* Ru substituting for Si at the (113) twin boundary in C54 TiSi2, substituting for Si 0.6 Å from the boundary plane, one solute atom per 0.72 nm², with a the shortest axis and c the longest: DFT (r2SCAN) (remark: not checked against measurements) ΔE_seg from a substitutional site in bulk TiSi₂ (negative = attractive) -2.44 eV